Computed values

Q: What does r²SCAN+rVV10 give for Mg substituting for Hf at the 180° domain wall on (100) in ferroelectric orthorhombic (Pca2_1) HfO₂ (tetragonal order parameter of equal sign on both sides, polar layers in registry, charge q = -2, defect at (0, 0, 0) referred to the nonpolar parent cell, 51 Å² of wall per defect)?
A: The shortest bond distance around Mg at the energetically preferred domain-wall site is 2.06 Å, the QB(Mg), lowest-energy site at the wall is 1.78 e, the shortest Mg bond length in the preferred domain is 2.04 Å and the net Bader charge of Mg in the lower-energy domain is 1.78 e.